Formula & Case & Method & Remark & Result \\
\hline
gas-phase reaction Zr(MeCp)(OtBu)3 → Zr(MeCp)(OtBu)2 + OtBu & - & a collision-limit estimate on r²SCAN-D4//PBE0-D3(BJ) & not checked against measurements & log10 of the upper limit to the high-pressure-limit rate constant (s⁻¹) at 200 °C -27.6; log10 of the upper limit to the high-pressure-limit rate constant (s⁻¹) at 300 °C -19.2; log10 of the upper limit to the high-pressure-limit rate constant (s⁻¹) at 400 °C -13.3 \\
gas-phase reaction BF3(SMe2) → BF3 + Me2S & - & a collision-limit estimate on ωB97M(2)//PBE0-D3(BJ) & not checked against measurements; at the collision or kT/h limit & log10 of the upper limit to the high-pressure-limit rate constant (s⁻¹) at 200 °C 13.0 \\
gas-phase reaction GeMe3(dmae) → GeMe3 + dmae & dmae: 2-dimethylaminoethoxo & a collision-limit estimate on ωB97M-V//PBE0-D3(BJ) & not checked against measurements & log10 of the upper limit to the high-pressure-limit rate constant (s⁻¹) at 200 °C -22.7; log10 of the upper limit to the high-pressure-limit rate constant (s⁻¹) at 300 °C -15.2; log10 of the upper limit to the high-pressure-limit rate constant (s⁻¹) at 400 °C -9.9 \\
gas-phase reaction [WCl5]2 → 2 WCl5 & - & a collision-limit estimate on PBE0-D3(BJ) & not checked against measurements; a ground state's spin is unsure; spin-orbit coupling is treated only roughly; at the collision or kT/h limit & log10 of the upper limit to the high-pressure-limit rate constant (s⁻¹) at 400 °C 13.1 \\
gas-phase reaction [ZnHI]2 → 2 ZnHI & - & a collision-limit estimate on CCSD(T)//PBE0-D3(BJ) & not checked against measurements & log10 of the upper limit to the high-pressure-limit rate constant (s⁻¹) at 200 °C 9.2; log10 of the upper limit to the high-pressure-limit rate constant (s⁻¹) at 300 °C 10.5; log10 of the upper limit to the high-pressure-limit rate constant (s⁻¹) at 400 °C 11.4 \\
gas-phase reaction GaF3(PMe3) → GaF3 + PMe3 & - & a collision-limit estimate on ωB97M(2)//PBE0-D3(BJ) & not checked against measurements & log10 of the upper limit to the high-pressure-limit rate constant (s⁻¹) at 200 °C 0.2; log10 of the upper limit to the high-pressure-limit rate constant (s⁻¹) at 300 °C 3.3; log10 of the upper limit to the high-pressure-limit rate constant (s⁻¹) at 400 °C 5.4 \\
gas-phase reaction BH2(iBu) → BH2 + iBu & - & a collision-limit estimate on ωB97M-V//PBE0-D3(BJ) & not checked against measurements & log10 of the upper limit to the high-pressure-limit rate constant (s⁻¹) at 200 °C -29.7; log10 of the upper limit to the high-pressure-limit rate constant (s⁻¹) at 300 °C -21.3; log10 of the upper limit to the high-pressure-limit rate constant (s⁻¹) at 400 °C -15.3 \\
gas-phase reaction SnMe3(OMe) → SnMe2(OMe) + Me & - & a collision-limit estimate on CCSD(T)//PBE0-D3(BJ) & not checked against measurements & log10 of the upper limit to the high-pressure-limit rate constant (s⁻¹) at 200 °C -13.5; log10 of the upper limit to the high-pressure-limit rate constant (s⁻¹) at 300 °C -7.9; log10 of the upper limit to the high-pressure-limit rate constant (s⁻¹) at 400 °C -4.0 \\